| Compound | System | Functional | Ground-state partial charge on boron from Bader analysis [e] |
|---|---|---|---|
| GaN (gallium nitride) | Sc–B defect pair (Sc<sub>Ga</sub>–B<sub>Ga</sub>), charge 0, atom: B with 4 N at 1.61 to 1.74 Å, part of the defect | r²SCAN | 2.18 |